Computed values

MoSi$_{3}$C$_{4}$ (No. 156) by GFN1-xTB (tight binding) (remark: doubtful: the average over energy may be far from the value at the Fermi level itself, and can even change the other way) -> mean density of states in a window of roughly ±0.4 eV centred on E$_{F}$ 0.354 states/eV per atom